Simulation summary

With DD-r2SCAN, we obtain for Cu substituting for In (CuIn) in cubic indium oxide (minimum-energy configuration at every charge state) (remark: its two charges lie on unlike sites or axes; not checked against measurements) a trap level Et − Ev (0/−) of 2.22 eV, a pressure coefficient of ε(0/-1) − EV of 36 meV/GPa and a pressure derivative of the (0/-1) level depth below the conduction-band minimum of -1 meV/GPa.
With optB86b-vdW, we obtain for an antiparallel bilayer of PtS2 in AbC CbA stacking (under a vertical pressure of 1 GPa, sites lettered from the bottom, anions in capitals) (remark: not checked against measurements; sensitive to the choice of valence shells) a relative energy (enthalpy) vs. AbC AcB stacking of 163.39 meV per unit cell and a perpendicular distance between facing atomic planes of neighbouring layers of 3.486 Å.
With rev-vdW-DF2, we obtain for the decomposition of adsorbed cyclo[C(CH2CH3)(SiH)CHCHCHCH] to surface-bound ethylcyclopentadienyl and SiH on the ruthenium/silicon-terminated (110) face of CsCl-structured RuSi (remark: this method missed its lab check) an activation barrier relative to the adsorbed reactant of 0.70 eV.
Calculations on an adlayer of atomic H on Al-terminated NiAl(100) (1.0 nm² cell) with r2SCAN+rVV10//rev-vdW-DF2 (remark: not checked against measurements) yield a mean energy of formation per adsorbate from H2(g) at 1.0 per nm² of -0.58 eV, a mean energy of formation per adsorbate from H2(g) at 4.0 per nm² of -0.52 eV, a mean energy of formation per adsorbate from H2(g) at 6.0 per nm² of -0.48 eV, a mean energy of formation per adsorbate from H2(g) at 8.0 per nm² of -0.44 eV, a mean energy of formation per adsorbate from H2(g) at 10.0 per nm² of -0.39 eV and a mean energy of formation per adsorbate from H2(g) at 12.1 per nm² of -0.34 eV.
With HSE06 on r2SCAN geometries, we obtain for interstitial C at the Si core of the basal 30° Shockley partial in SiC (P63mc) (4H polytype, Burgers vector 1/3⟨1-100⟩, line along ⟨11-20⟩, glide plane (0001), core structure: glide set, with its core atoms paired along the line, one defect per 12.3 Å of line) (remark: the same calculation in r2SCAN missed its lab check in Si) a defect–dislocation binding energy at midgap EF, q = +1 at the core and q = 0 in the bulk, positive for attraction of 2.29 eV, a binding energy to the dislocation in charge state +2 (positive = attractive) of 2.35 eV, a binding energy to the dislocation in charge state +1 (positive = attractive) of 2.34 eV, a binding energy to the dislocation in charge state 0 (positive = attractive) of 2.26 eV and a binding energy to the dislocation in charge state -1 (positive = attractive) of 2.64 eV.
Calculations on a kink in the step along [1-11] on the (110) surface of molybdenum (Im-3m) (mean value for the two types of kink, derived from non-reconstructed (17 14 -5) and (15 10 -3) vicinal faces with a kink every 11.7 and 9.9 Å and 9.1 and 8.7 Å wide terraces, respectively) with RPBE on rescaled PBEsol geometries (remark: the same calculation in r2SCAN+rVV10 missed its lab check) yield a kink creation energy of 271 meV, an estimated mean separation of thermally excited kinks (25 °C, independent-kink approximation) of 5200 nm, an estimated mean separation of thermally excited kinks (200 °C, independent-kink approximation) of 100 nm and an estimated mean separation of thermally excited kinks (400 °C, independent-kink approximation) of 15 nm.
Calculations on the reaction Hf(NEtMe)4 → HfC12H32N4(H)* (in which the surface's O-H bond parts, with what it took from the surface in brackets; Hf(NEtMe)4 = tetrakis(ethylmethylamido)hafnium) at a full inhibitor layer of (dimethylamino)trimethylsilane (bound by SiMe3(NMe2) + H* → SiC3H9* + C2H7N; 2.5 per nm²) on a-HfO2 slab with 6.7 surface OH per nm² (1.19 nm² supercell, gas pressure 10 Pa) with transition-state theory on HSE06-D3(BJ)//r2SCAN+rVV10 (remark: not checked against measurements; a product has no bond to the surface, and might desorb; an unconfirmed saddle; one patch of a glass that a learned potential made; the product can fall back, so it assumes a further step that takes 1 s; with estimated vibrations) yield a log10(r_net / s⁻¹) per site at 150 °C, competing reactions neglected of -12.9, a log10(r_net / s⁻¹) per site at 250 °C, competing reactions neglected of -14.3 and a log10(r_net / s⁻¹) per site at 350 °C, competing reactions neglected of -15.3.
Calculations on the surface reaction NHN_ads → NH_ads + N_ads on HfN(100) terminated by both Hf and N atoms with RPBE//rev-vdW-DF2 (remark: the program warned about an electronic state; only an estimate, as no saddle converged) yield an activation barrier relative to the adsorbed reactant of 1.23 eV.
Calculations on cerium-doped ZrO2 in the polar Pca2_1 phase, Ce on 6.25% of cation sites (biaxially strained (+2%) (111) film, single Zr30Ce2O64 SQS, coherent polarization reversal, O-crossing path through Pbcm (cation planes traversed)) with r2SCAN+rVV10 yield an anion switching displacement relative to the cations (mean) of 0.782 Å and a Z* of an anion averaged over its travel of -2.03 e.
With r2SCAN + Boltzmann transport with a constant mean free path, we obtain for La3Ni4Ga2 (C2/m) (r2SCAN structure, axes b < c < a) (remark: this method missed its lab check; the bands' parts of the mean Hall coefficient nearly cancel, so unequal scattering could change even its sign) a low-field ordinary Hall constant at 295 K, averaged over field directions (positive if hole-like) of 1.67 ×10⁻¹⁰ m³/C.
With r2SCAN+rVV10, we obtain for a C atom (in CHF2; bonded to H and 2 F, and to O of the surface) of reacted CF2 (turned into CH2F2O (with H2O from the slab, with no bond to the surface)) on amorphous Al2O3 surface with OH at an areal density of 7.2 nm⁻² (at a coverage of 0.90/nm²) (remark: one small patch, and a learned potential made the glass; the surface is metastable, as it has a lower form; other products may be lower) a d(C–H) of 1.09 Å, a min. C-F bond distance of 1.35 Å, a max. C-F bond distance of 1.37 Å, an interatomic distance of the C-O bond (adsorbate to substrate) of 1.37 Å and a vertical distance above the highest heavy atom of the adsorbate-free surface of 0.5 Å.
With r2SCAN, we obtain for wurtzite AlN with 16.7% Mg and 16.7% Zr on the cation sublattice (stress-free, single Al32Mg8Zr8N48 special quasirandom structure, collective polarization reversal through the hexagonal-BN-like intermediate) (remark: the same calculation in r2SCAN+rVV10 missed its lab check; real films switch at far lower fields) an intrinsic coercive field from max. dE/dP along the path, forward switching of 16.6 MV/cm and an Ec,int from the path's maximum slope, backward direction of 16.1 MV/cm.